Computed values

HSE06 on r²SCAN geometries gives an In atom (bonded to 6 O; 3.56 Å from the defect) at an O vacancy (charge +2; the missing O was bonded to 3 In and 1 Ga; nearest metals In at 2.0 Å, Ga at 2.2 Å, In at 2.4 Å, In at 2.8 Å and Zn at 3.5 Å) in low-density amorphous structure of InGaZnO4 at 4.75 grams per cubic centimetre (remark: such values missed their lab check, which had only other elements; a learned potential made the glass) a nuclear quadrupole interaction constant C_Q(¹¹⁵In) of -277 MHz.